Calculated properties

Calculations on Cu2InGaSe4 (I-4) (+3% biaxial strain in the (001) plane) with PBE yield a volume of 24.6 Å3/atom.